Simulation summary

compound  symmetry  method  density of states within about 0.2 eV of the Fermi energy [states/eV per atom]  spin polarization around the Fermi energy [%]  largest on-site spin moment [μB]
HfVS4  P2/m  DFT-LDA  0.573  82.49  0.974